Computed values

Mg2Zn4Se4TeS (Cm) was studied in PBE0 (remark: doubtful: it includes the strain energy of another functional's geometry), where its alloy formation enthalpy from the Imm2 parent compounds MgZn$_{2}$Se$_{2}$Te and MgZn$_{2}$Se$_{2}$S equals 8.886 meV per atom.
A vanadium atom occupying a Ti lattice site (site 2 of 2) in TiTaRu$_{2}$ (#65) (1 in 6) was studied in DFT (PBEsol), where its density of states within about 0.4 eV of the Fermi energy equals 0.846 states/eV per atom.
CoPt$_{2}$Ni$_{4}$ (#12) was studied in hybrid DFT (HSE06), where its density of states within about 0.2 eV of the Fermi energy equals 0.248 states/eV per atom, its spin polarisation in the vicinity of the Fermi level equals -10.12 % and its largest atomic spin magnetic moment equals 2.174 Bohr magnetons.
TaRhP(0 0 1) (#62) (7.1 Å film) was studied in r2SCAN+D3(BJ)-ATM, where its density of states within about 0.2 eV of the Fermi energy equals 0.671 states/eV per atom.
AgScInAl (#47) was studied in r2SCAN-L, where its density of states within about 0.4 eV of the Fermi energy equals 0.527 states/eV per atom.
Within r2SCAN+D3(BJ), AlGaSn$_{2}$Te$_{2}$ (#10) is found to have a volume of 32.3 Å³/atom.
F substituting for O (next to 2 Nb) in NaBa3Nb2O9 (P-3m1) (1 in 18) was studied in hybrid DFT (HSE06) (remark: doubtful: a missing or small moment may come from starting with too little spin, or none), where its energy of substitution equals -4.31 eV.
A 2D sheet of GeRhTe$_{3}$ (#148) (1 layer) was studied in rMS-RPBEl, where its computed direct band gap equals 1.058 eV.